Relaxed structures from a DFT study of these cases:
- a regular Ge-Ge bond with added N near the interface of GeO2 on Ge(001)
- a regular Ge-Ge bond near the interface of GeO2 on Ge(001)

They can include metastable forms and reference structures, such as a clean host or a free molecule. Learned potentials proposed many of the starting structures, and made any amorphous part.

A periodic cell (Ge124H6NO63, charge +3), relaxed in r2SCAN:
194
Lattice="11.3532 0 0 0 11.3532 0 0.4811 -0.3806 28.5721" pbc="T T T"
H 4.386 9.222 0.022
O 5.012 4.796 0.101
O 5.816 0.487 0.59
O 3.158 2.806 0.85
O 8.575 8.226 0.796
H 11.159 5.41 1.003
Ge 2.021 7.396 1.212
Ge 7.21 1.346 1.254
Ge 9.764 9.466 1.274
Ge 1.95 1.624 1.418
Ge 3.858 9.128 1.432
Ge 4.285 4.009 1.49
Ge 10.173 4.338 1.459
Ge 7.44 7.083 1.599
Ge 0.157 2.746 2.737
Ge 0.213 8.362 2.651
Ge 3.062 11.138 2.68
Ge 8.615 11.192 2.663
Ge 5.925 2.751 2.842
Ge 2.928 5.644 2.756
Ge 5.732 8.341 2.834
Ge 8.739 5.563 2.981
Ge 4.486 1.221 4.121
Ge 10.083 1.253 4.082
Ge 7.185 9.842 4.13
Ge 1.533 9.855 4.126
Ge 1.55 4.171 4.156
Ge 10.204 7.016 4.214
Ge 7.267 4.154 4.294
Ge 4.411 6.896 4.261
Ge 3.021 2.705 5.536
Ge 8.718 2.675 5.611
Ge 2.966 8.408 5.588
Ge 8.676 8.429 5.567
Ge 0.129 11.236 5.587
Ge 5.82 5.529 5.713
Ge 0.202 5.575 5.681
Ge 5.854 11.225 5.664
Ge 1.579 1.309 6.968
Ge 7.286 1.29 7.042
Ge 4.401 4.084 7.049
Ge 10.115 4.125 7.024
Ge 7.277 7.004 7.01
Ge 4.406 9.8 7.018
Ge 10.073 9.827 7.012
Ge 1.609 6.99 7.06
Ge 2.989 -0.105 8.423
Ge 8.68 5.563 8.434
Ge 0.143 8.405 8.45
Ge 0.19 2.714 8.455
Ge 5.848 2.697 8.467
Ge 3.013 5.544 8.481
Ge 5.849 8.399 8.46
Ge 8.688 11.225 8.486
Ge 7.261 4.15 9.847
Ge 1.586 9.82 9.832
Ge 4.412 1.29 9.862
Ge 10.126 1.292 9.872
Ge 1.587 4.132 9.893
Ge 4.445 6.967 9.876
Ge 10.082 6.978 9.86
Ge 7.255 9.818 9.894
Ge 0.2 -0.133 11.292
Ge 5.812 -0.119 11.305
Ge 3.029 2.717 11.321
Ge 8.694 2.74 11.256
Ge 5.844 5.534 11.31
Ge 11.511 5.575 11.286
Ge 3.011 8.415 11.265
Ge 8.665 8.38 11.319
Ge 1.639 1.253 12.714
Ge 7.222 1.37 12.652
Ge 10.098 4.146 12.685
Ge 1.6 6.998 12.671
Ge 7.226 6.958 12.729
Ge 4.396 9.82 12.729
Ge 10.146 9.787 12.69
Ge 4.433 4.14 12.765
Ge 8.667 -0.096 13.983
Ge 11.581 2.728 14.061
Ge 8.665 5.541 14.133
Ge 2.977 5.595 14.145
Ge 3.036 -0.117 14.244
Ge 5.853 2.721 14.22
Ge 5.75 8.347 14.156
Ge 11.583 8.391 14.168
Ge 10.059 1.345 15.343
Ge 7.23 9.859 15.338
Ge 1.601 4.127 15.52
Ge 10.183 6.883 15.483
Ge 7.242 4.202 15.62
Ge 4.507 1.242 15.684
Ge 4.24 7.059 15.666
Ge 1.627 9.783 15.673
Ge 8.942 8.667 16.616
Ge 11.177 11.118 16.831
Ge 8.922 2.891 16.857
Ge 3.29 3.01 16.965
Ge 11.327 5.272 16.952
Ge 5.614 5.507 17.01
Ge 5.987 11.103 16.977
N 10.197 9.728 17.242
O 10.073 4.107 17.349
O 4.503 4.203 17.445
Ge 2.898 8.435 17.381
H 6.914 0.611 17.832
O 8.15 8.256 18.151
H 0.544 5.664 18.289
O 11.34 0.584 18.389
O 8.452 2.125 18.37
O 6.062 6.387 18.45
O 2.502 2.54 18.455
Ge 4.659 9.738 18.507
O 1.973 7.447 18.568
O 3.932 -0.208 19.282
O 10.588 7.489 19.486
O 6.849 3.961 19.632
Ge 9.13 8.472 19.61
O 1.064 9.753 19.675
Ge 0.871 8.032 19.844
O 5.437 8.785 19.768
Ge 11.108 10.916 19.807
Ge 8.307 3.001 19.892
Ge 6.354 7.298 19.94
Ge 2.675 3.043 20.13
O 9.768 3.896 20.148
O 3.968 4.212 20.244
O 9.584 10.085 20.156
O 1.232 3.886 20.591
O 7.928 7.692 20.625
Ge 5.599 4.441 20.793
Ge 3.968 0.273 20.962
O 11.524 0.71 21.026
O 2.898 1.63 21.117
O 8.076 1.89 21.208
O 5.771 6.147 21.158
O 5.622 0.683 21.351
Ge 11.021 3.885 21.367
O 1.239 7.588 21.492
O 3.465 10.267 21.916
Ge 6.596 1.889 22.147
O 10.835 5.425 22.123
O 5.904 3.496 22.23
O 10.731 2.739 22.643
O 5.635 8.429 22.553
Ge 11.218 1.063 22.695
Ge 11.734 6.742 22.782
Ge 4.382 9.505 23.187
O 10.003 -0.028 23.256
O 3.428 2.775 23.618
O 10.401 7.58 23.602
O 7.665 6.39 23.672
Ge 6.069 7.139 23.691
O 1.252 0.931 23.759
O 7.002 1.49 23.777
O 4.614 6.121 23.913
O 1.637 6.268 23.913
H 3.931 3.501 24.009
O 3.18 8.627 24.098
O 4.987 10.813 24.185
Ge 3.151 6.933 24.515
Ge 2.105 2.207 24.594
Ge 9.196 6.711 24.563
Ge 6.536 0.07 24.663
O 7.886 10.307 24.669
Ge 9.484 -0.309 24.905
O 1.044 3.566 24.873
O 10.019 5.241 25.075
O 5.971 8.186 25.122
O 10.459 9.754 25.553
H 9.466 0.931 25.771
Ge 11.229 4.303 25.913
O 2.798 1.512 26.049
O 8.69 7.587 26.014
O 6.38 0.659 26.312
O 3.061 6.709 26.263
Ge 7.042 7.986 26.462
O 1.708 10.141 26.495
O 10.38 2.982 26.728
Ge 11.51 9.44 26.871
O 11.751 7.72 26.985
Ge 2.638 0.132 27.072
O 0.807 5.088 27.196
O 6.332 6.592 27.258
Ge 1.696 6.598 27.361
O 6.848 9.4 27.484
Ge 5.908 10.895 27.546
O 8.105 4.33 27.6
O 4.162 10.775 27.57
Ge 9.353 3.207 28.128
Ge 6.939 5.397 28.368
O 10.797 9.938 28.411
O 1.744 0.637 28.504
O 8.597 1.639 28.477

A periodic cell (Ge124H6NO63, net moment 1 μB), relaxed in r2SCAN:
194
Lattice="11.3532 0 0 0 11.3532 0 0.4811 -0.3806 28.5721" pbc="T T T"
O 5.016 4.819 0.099
H 4.381 9.274 0.064
O 5.791 0.577 0.581
O 3.162 2.814 0.823
O 8.584 8.226 0.779
H 11.167 5.416 1.031
Ge 7.221 1.369 1.302
Ge 2.046 7.439 1.275
Ge 9.768 9.473 1.295
Ge 1.976 1.643 1.469
Ge 4.286 4.018 1.502
Ge 10.195 4.35 1.528
Ge 3.88 9.166 1.486
Ge 7.461 7.108 1.653
Ge 0.205 8.392 2.637
Ge 8.613 11.185 2.637
Ge 2.952 5.627 2.734
Ge 3.069 11.17 2.712
Ge 0.185 2.745 2.766
Ge 5.925 2.783 2.821
Ge 5.747 8.348 2.858
Ge 8.752 5.588 3.016
Ge 10.079 1.25 4.085
Ge 1.532 9.862 4.139
Ge 4.509 1.247 4.154
Ge 1.565 4.192 4.189
Ge 10.232 7.039 4.249
Ge 7.203 9.854 4.165
Ge 7.271 4.16 4.305
Ge 4.407 6.894 4.268
Ge 3.035 2.712 5.523
Ge 8.714 2.677 5.592
Ge 2.971 8.407 5.57
Ge 8.696 8.446 5.556
Ge 0.124 11.236 5.577
Ge 5.823 5.53 5.702
Ge 0.213 5.577 5.675
Ge 5.869 11.246 5.654
Ge 1.592 1.301 6.95
Ge 10.117 4.122 7.014
Ge 7.289 7.011 6.991
Ge 4.415 9.805 7.003
Ge 10.079 9.835 7.036
Ge 7.296 1.301 7.055
Ge 4.408 4.085 7.057
Ge 1.619 6.991 7.066
Ge 3.007 -0.108 8.396
Ge 0.191 2.692 8.402
Ge 8.683 5.566 8.394
Ge 0.166 8.408 8.435
Ge 5.857 8.399 8.418
Ge 5.854 2.698 8.463
Ge 3.019 5.542 8.469
Ge 8.677 11.234 8.486
Ge 1.591 4.082 9.848
Ge 7.276 4.163 9.828
Ge 10.083 6.98 9.829
Ge 1.62 9.817 9.829
Ge 4.42 1.278 9.864
Ge 10.138 1.294 9.86
Ge 4.471 6.967 9.853
Ge 7.227 9.819 9.887
Ge 8.709 2.755 11.221
Ge 11.501 5.52 11.187
Ge 3.069 8.419 11.248
Ge 0.216 -0.14 11.255
Ge 5.787 -0.138 11.326
Ge 3.021 2.689 11.302
Ge 5.858 5.537 11.281
Ge 8.664 8.393 11.27
Ge 1.648 6.896 12.516
Ge 7.266 1.354 12.608
Ge 10.152 9.789 12.649
Ge 1.62 1.231 12.725
Ge 4.45 4.116 12.719
Ge 10.097 4.167 12.671
Ge 7.222 6.995 12.698
Ge 4.368 9.826 12.832
Ge 11.548 8.185 13.918
Ge 8.732 -0.043 13.957
Ge 11.576 2.738 14.019
Ge 5.845 2.654 14.136
Ge 3.007 5.585 14.058
Ge 8.632 5.567 14.082
Ge 5.853 8.405 14.197
Ge 2.852 11.146 14.354
Ge 10.076 1.424 15.399
Ge 10.185 6.857 15.449
Ge 7.457 9.865 15.403
Ge 1.666 4.091 15.452
Ge 7.196 4.198 15.518
Ge 4.498 1.185 15.639
Ge 4.255 7.06 15.597
Ge 1.297 9.449 15.67
Ge 9.445 8.909 16.516
N 11.053 9.893 16.574
Ge 8.915 3.035 16.776
Ge 11.402 5.26 16.824
Ge 3.36 2.994 16.888
Ge 5.59 5.477 16.853
Ge 6.06 11.121 16.919
Ge 11.36 0.279 17.186
Ge 2.891 8.391 17.291
O 10.135 4.149 17.381
O 4.485 4.239 17.506
H 6.86 0.66 17.863
H 0.673 5.762 18.103
O 6.36 6.447 18.134
O 8.696 8.937 18.132
O 8.378 2.269 18.28
O 2.556 2.435 18.366
Ge 4.673 9.732 18.361
O 10.49 0.4 18.75
O 2.159 7.443 18.675
O 3.911 11.076 19.235
O 10.712 7.384 19.43
O 6.695 3.944 19.565
O 5.492 8.747 19.603
O 0.969 9.762 19.554
Ge 6.325 7.215 19.71
Ge 9.255 8.349 19.675
Ge 8.205 3.06 19.819
Ge 0.959 8.031 19.821
Ge 2.6 2.968 20.027
Ge 10.985 10.773 20.104
O 9.58 4.044 20.218
O 1.051 3.696 20.319
O 3.789 4.218 20.288
O 7.947 7.433 20.349
Ge 5.457 4.43 20.718
O 9.704 9.718 20.688
Ge 3.946 0.23 20.895
O 5.604 6.16 20.922
O 2.884 1.599 21.066
O 7.999 1.922 21.129
O 11.685 0.474 21.266
O 5.583 0.675 21.321
Ge 10.965 3.915 21.272
O 1.257 7.72 21.521
O 3.468 10.231 21.88
O 10.971 5.462 22.028
Ge 6.535 1.913 22.094
O 5.821 3.519 22.169
O 10.753 2.776 22.567
O 5.673 8.444 22.579
Ge 11.241 1.123 22.808
Ge 0.439 6.782 22.77
Ge 4.391 9.515 23.171
O 9.919 0.189 23.394
O 3.41 2.808 23.649
O 10.437 7.577 23.594
O 6.939 1.537 23.733
O 7.7 6.455 23.691
Ge 6.106 7.204 23.768
O 1.238 1.002 23.905
O 4.669 6.158 23.942
O 1.7 6.278 23.879
H 3.945 3.536 23.988
O 3.213 8.639 24.116
O 4.976 10.846 24.146
Ge 3.184 6.947 24.545
Ge 6.511 0.119 24.649
Ge 9.234 6.754 24.595
Ge 2.121 2.284 24.695
O 7.865 10.36 24.672
O 1.045 3.637 24.922
Ge 9.445 -0.256 25.017
O 10.037 5.272 25.087
O 6.005 8.241 25.189
O 10.473 9.793 25.537
H 9.377 0.898 25.991
Ge 11.235 4.359 25.987
O 8.73 7.653 26.025
O 2.834 1.606 26.141
O 6.359 0.705 26.295
O 3.094 6.686 26.275
O 1.683 10.262 26.444
Ge 7.086 8.03 26.531
O 10.389 3.031 26.775
O 0.491 7.769 26.875
Ge 11.532 9.48 26.866
Ge 2.654 0.18 27.116
O 0.813 5.158 27.246
O 6.395 6.621 27.293
Ge 1.745 6.654 27.423
O 6.909 9.476 27.503
O 4.179 10.759 27.497
O 8.134 4.367 27.647
Ge 5.92 10.947 27.559
Ge 9.368 3.235 28.202
Ge 6.954 5.414 28.437
O 10.799 9.927 28.398
O 8.609 1.662 28.502
O 1.764 0.617 28.557

A periodic cell (Ge124H6NO63, charge +1), relaxed in r2SCAN:
194
Lattice="11.3532 0 0 0 11.3532 0 0.4811 -0.3806 28.5721" pbc="T T T"
H 4.329 9.229 0.031
O 5.039 4.728 0.069
O 5.74 0.545 0.615
O 3.148 2.791 0.788
O 8.564 8.202 0.755
H 11.132 5.389 0.986
Ge 7.18 1.354 1.306
Ge 2.012 7.428 1.301
Ge 9.735 9.465 1.261
Ge 1.961 1.62 1.427
Ge 4.27 3.986 1.481
Ge 10.174 4.328 1.521
Ge 3.859 9.142 1.464
Ge 7.451 7.084 1.642
Ge 0.177 8.401 2.628
Ge 8.597 11.175 2.615
Ge 0.182 2.725 2.736
Ge 2.946 5.609 2.711
Ge 3.063 11.156 2.675
Ge 5.904 2.774 2.821
Ge 5.737 8.335 2.827
Ge 8.748 5.578 3.006
Ge 4.496 1.227 4.133
Ge 10.078 1.234 4.054
Ge 7.195 9.836 4.136
Ge 1.533 9.862 4.111
Ge 1.564 4.173 4.16
Ge 4.404 6.882 4.236
Ge 10.224 7.032 4.233
Ge 7.267 4.15 4.287
Ge 3.036 2.702 5.496
Ge 2.974 8.401 5.535
Ge 8.691 8.438 5.532
Ge 0.135 11.234 5.546
Ge 8.724 2.669 5.557
Ge 0.221 5.569 5.643
Ge 5.871 11.233 5.624
Ge 5.826 5.531 5.67
Ge 1.596 1.301 6.921
Ge 7.311 1.286 7.01
Ge 4.419 4.082 7.014
Ge 10.126 4.116 6.981
Ge 1.634 6.982 7.027
Ge 7.289 7.003 6.965
Ge 4.422 9.795 6.973
Ge 10.101 9.82 6.989
Ge 3.014 -0.109 8.356
Ge 0.21 2.7 8.374
Ge 5.88 2.701 8.401
Ge 3.037 5.54 8.428
Ge 8.691 5.558 8.357
Ge 0.177 8.389 8.396
Ge 5.873 8.401 8.393
Ge 8.725 11.234 8.425
Ge 4.446 1.294 9.79
Ge 10.159 1.3 9.823
Ge 1.613 4.092 9.814
Ge 7.298 4.146 9.79
Ge 4.481 6.964 9.817
Ge 10.101 6.954 9.794
Ge 1.62 9.813 9.777
Ge 7.303 9.816 9.816
Ge 0.232 -0.139 11.218
Ge 5.886 -0.092 11.185
Ge 3.057 2.699 11.248
Ge 8.743 2.757 11.2
Ge 5.887 5.53 11.228
Ge 11.503 5.495 11.173
Ge 3.061 8.42 11.191
Ge 8.715 8.385 11.238
Ge 1.603 6.921 12.48
Ge 7.298 1.364 12.576
Ge 7.296 6.942 12.639
Ge 10.168 9.814 12.637
Ge 4.504 9.858 12.603
Ge 1.663 1.233 12.655
Ge 4.478 4.132 12.676
Ge 10.143 4.114 12.696
Ge 8.708 -0.051 13.951
Ge 3.007 5.61 13.982
Ge 0.257 8.285 13.974
Ge 5.837 8.36 14.004
Ge 3.117 -0.138 14.123
Ge 0.27 2.658 14.054
Ge 5.925 2.732 14.105
Ge 8.705 5.573 14.099
Ge 2.107 9.266 15.291
Ge 7.336 9.796 15.294
Ge 10.199 1.212 15.442
Ge 1.666 4.136 15.418
Ge 4.084 7.317 15.406
Ge 10.221 6.929 15.483
Ge 4.553 1.285 15.565
Ge 7.247 4.239 15.567
Ge 9.171 8.845 16.569
Ge 3.361 3.056 16.835
Ge 11.419 5.29 16.834
Ge 5.475 5.663 16.815
Ge 10.953 10.593 16.828
Ge 5.986 11.091 16.818
Ge 9.004 2.933 16.864
N 1.288 9.747 16.927
O 10.19 4.129 17.379
O 4.423 4.368 17.441
H 6.835 0.497 17.844
H 0.691 5.813 18.113
O 6.268 6.522 18.161
O 8.436 8.741 18.201
O 2.658 2.358 18.305
O 10.7 0.071 18.399
O 8.506 2.275 18.444
Ge 2.241 9.206 18.371
Ge 4.635 9.878 18.479
O 1.998 7.539 19.078
O 4.212 0.007 19.345
O 6.679 3.989 19.598
O 10.549 7.393 19.652
O 5.371 8.791 19.662
Ge 6.197 7.256 19.75
Ge 9.077 8.361 19.771
O 0.988 9.687 19.791
Ge 8.216 3.174 19.911
Ge 2.566 2.906 19.957
Ge 10.922 10.823 19.998
O 0.946 3.528 20.089
O 3.748 4.149 20.279
O 9.537 4.248 20.326
Ge 0.753 7.893 20.261
O 7.774 7.5 20.511
O 9.631 9.815 20.611
Ge 5.399 4.449 20.725
O 5.43 6.184 20.904
Ge 4.025 0.355 21.038
O 11.423 0.734 21.025
O 2.792 1.584 21.082
Ge 11.03 3.975 21.198
O 8.031 2.085 21.269
O 5.612 0.821 21.552
O 11.541 5.534 21.773
O 3.549 10.258 21.877
O 1.023 8.011 21.955
O 5.818 3.665 22.236
Ge 6.578 2.083 22.252
O 10.797 2.905 22.552
O 5.647 8.387 22.633
Ge 11.204 1.212 22.703
Ge 11.717 6.748 23.01
Ge 4.416 9.524 23.212
O 9.945 0.213 23.319
O 3.419 2.825 23.632
O 10.186 7.37 23.573
O 1.271 1.002 23.693
O 7.554 6.288 23.829
O 6.957 1.667 23.885
Ge 6.023 7.155 23.853
H 3.901 3.575 24.003
O 4.557 6.16 24.036
O 3.191 8.681 24.134
O 1.589 6.336 24.171
O 5.012 10.867 24.16
Ge 2.113 2.229 24.621
O 7.881 10.416 24.625
Ge 6.529 0.173 24.692
Ge 9.089 6.594 24.713
Ge 3.138 7.022 24.682
O 1.002 3.54 24.911
Ge 9.486 -0.259 24.953
O 10.041 5.172 25.095
O 5.981 8.247 25.233
O 10.464 9.738 25.455
H 9.492 0.894 25.931
O 2.808 1.485 26.034
Ge 11.248 4.279 26.023
O 8.67 7.576 26.101
O 6.368 0.689 26.352
O 3.098 6.828 26.414
O 1.647 10.179 26.438
Ge 7.028 7.999 26.6
O 10.399 2.967 26.82
Ge 11.472 9.43 26.838
O 11.754 7.713 26.905
Ge 2.622 0.111 27.08
O 0.868 5.105 27.224
O 6.321 6.584 27.324
Ge 1.693 6.652 27.484
O 6.902 9.462 27.539
O 4.155 10.71 27.464
O 8.154 4.38 27.611
Ge 5.889 10.92 27.589
Ge 9.334 3.205 28.212
O 10.721 9.921 28.344
Ge 6.943 5.371 28.437
O 1.745 0.604 28.508
O 8.536 1.652 28.486

A periodic cell (Ge124H6NO63, net moment 1 μB), relaxed in r2SCAN:
194
Lattice="11.3532 0 0 0 11.3532 0 0.4811 -0.3806 28.5721" pbc="T T T"
H 4.332 9.236 0.034
O 5.037 4.742 0.074
O 5.748 0.548 0.607
O 3.147 2.805 0.789
O 8.562 8.214 0.756
H 11.129 5.399 0.987
Ge 7.182 1.36 1.308
Ge 2.014 7.436 1.305
Ge 9.734 9.475 1.268
Ge 1.961 1.633 1.43
Ge 4.27 3.998 1.488
Ge 10.174 4.339 1.528
Ge 3.86 9.153 1.467
Ge 7.45 7.098 1.649
Ge 0.177 8.411 2.632
Ge 8.598 11.186 2.623
Ge 0.183 2.737 2.743
Ge 2.947 5.619 2.72
Ge 3.062 11.168 2.678
Ge 5.904 2.782 2.823
Ge 5.736 8.348 2.833
Ge 8.747 5.59 3.012
Ge 4.494 1.24 4.138
Ge 10.077 1.248 4.063
Ge 7.193 9.849 4.145
Ge 1.53 9.876 4.114
Ge 1.563 4.185 4.17
Ge 4.404 6.896 4.246
Ge 10.223 7.045 4.24
Ge 7.266 4.16 4.291
Ge 3.036 2.715 5.504
Ge 2.971 8.418 5.54
Ge 8.69 8.451 5.54
Ge 8.723 2.683 5.567
Ge 0.134 11.247 5.554
Ge 5.867 11.247 5.631
Ge 5.827 5.542 5.678
Ge 0.219 5.583 5.651
Ge 1.594 1.317 6.931
Ge 7.308 1.3 7.019
Ge 4.419 4.096 7.024
Ge 10.123 4.133 6.991
Ge 1.63 7.002 7.033
Ge 7.288 7.016 6.976
Ge 4.415 9.812 6.981
Ge 10.098 9.835 6.998
Ge 3.012 -0.09 8.369
Ge 8.719 -0.107 8.434
Ge 0.21 2.719 8.385
Ge 5.88 2.715 8.414
Ge 3.039 5.563 8.43
Ge 8.694 5.575 8.373
Ge 0.173 8.405 8.407
Ge 5.862 8.412 8.396
Ge 4.446 1.31 9.808
Ge 10.155 1.314 9.826
Ge 1.619 4.122 9.817
Ge 7.296 4.163 9.803
Ge 4.478 6.979 9.831
Ge 10.106 6.971 9.815
Ge 1.618 9.829 9.789
Ge 7.291 9.821 9.818
Ge 0.224 -0.119 11.221
Ge 5.877 -0.096 11.199
Ge 8.744 2.772 11.206
Ge 5.885 5.547 11.244
Ge 11.523 5.52 11.194
Ge 3.056 8.434 11.206
Ge 8.691 8.389 11.244
Ge 3.07 2.747 11.252
Ge 1.61 6.949 12.524
Ge 1.663 1.284 12.626
Ge 7.285 1.378 12.57
Ge 10.137 9.83 12.621
Ge 4.492 9.861 12.631
Ge 10.142 4.141 12.698
Ge 4.473 4.175 12.714
Ge 7.275 6.96 12.671
Ge 8.706 -0.028 13.942
Ge 0.282 2.69 14.045
Ge 3.049 5.687 14.049
Ge 11.584 8.339 13.97
Ge 3.068 -0.109 14.093
Ge 5.935 2.739 14.105
Ge 8.696 5.565 14.108
Ge 5.798 8.347 14.054
Ge 2.091 9.299 15.267
Ge 7.342 9.802 15.274
Ge 10.232 1.21 15.428
Ge 1.691 4.16 15.415
Ge 4.535 1.281 15.531
Ge 10.213 6.94 15.47
Ge 7.303 4.177 15.591
Ge 4.1 7.353 15.593
Ge 9.167 8.856 16.571
Ge 9.062 2.901 16.835
Ge 3.383 3.053 16.827
Ge 11.424 5.298 16.819
Ge 5.551 5.596 16.786
Ge 10.935 10.616 16.829
Ge 5.975 11.093 16.784
N 1.279 9.814 16.907
O 10.222 4.114 17.383
O 4.486 4.309 17.457
H 6.8 0.505 17.827
H 0.685 5.83 18.099
O 6.365 6.417 18.172
O 8.419 8.744 18.205
O 2.663 2.343 18.292
Ge 2.239 9.207 18.312
O 10.663 0.086 18.41
O 8.543 2.241 18.417
Ge 4.641 9.821 18.42
O 1.978 7.545 19.038
O 4.241 -0.051 19.321
O 6.667 3.899 19.581
O 5.35 8.719 19.609
Ge 6.221 7.207 19.717
O 10.537 7.39 19.656
Ge 9.066 8.363 19.768
O 0.979 9.693 19.774
Ge 2.571 2.88 19.944
Ge 8.224 3.123 19.88
Ge 10.912 10.82 19.993
O 0.946 3.488 20.101
Ge 0.749 7.91 20.227
O 3.738 4.131 20.295
O 9.525 4.213 20.329
O 7.77 7.506 20.524
O 9.629 9.808 20.621
Ge 5.404 4.409 20.702
O 5.468 6.141 20.895
Ge 4.037 0.312 21.002
O 11.427 0.715 21.037
O 2.813 1.548 21.058
O 8.041 2.029 21.241
Ge 11.022 3.944 21.193
O 5.617 0.76 21.563
O 11.526 5.499 21.779
O 1.034 7.983 21.926
O 3.54 10.236 21.871
Ge 6.588 2.039 22.222
O 5.822 3.616 22.215
O 10.787 2.887 22.561
O 5.639 8.373 22.625
Ge 11.194 1.194 22.706
Ge 11.717 6.735 22.983
Ge 4.409 9.51 23.204
O 9.935 0.196 23.325
O 3.403 2.813 23.618
O 10.191 7.362 23.562
O 1.252 0.99 23.713
O 7.552 6.277 23.823
Ge 6.017 7.139 23.839
O 6.969 1.636 23.862
H 3.886 3.57 23.974
O 4.55 6.145 24.029
O 3.187 8.67 24.132
O 1.579 6.331 24.16
O 5.006 10.842 24.172
Ge 2.104 2.226 24.617
O 7.876 10.394 24.638
Ge 6.526 0.157 24.681
Ge 9.089 6.592 24.699
Ge 3.13 7.01 24.672
O 1.006 3.546 24.916
Ge 9.479 -0.271 24.958
O 10.03 5.168 25.102
O 5.972 8.229 25.223
O 10.469 9.735 25.461
H 9.478 0.882 25.937
O 2.808 1.488 26.032
Ge 11.245 4.282 26.023
O 8.669 7.579 26.084
O 6.364 0.69 26.338
O 3.093 6.816 26.405
O 1.651 10.18 26.449
Ge 7.027 7.998 26.586
O 10.398 2.97 26.823
Ge 11.474 9.432 26.845
O 11.757 7.716 26.913
Ge 2.622 0.119 27.084
O 0.862 5.109 27.226
O 6.327 6.587 27.323
Ge 1.696 6.652 27.487
O 6.897 9.463 27.522
O 4.156 10.721 27.469
O 8.152 4.383 27.619
Ge 5.891 10.925 27.582
Ge 9.337 3.212 28.218
O 10.72 9.929 28.347
Ge 6.945 5.38 28.445
O 1.745 0.62 28.508
O 8.539 1.657 28.488
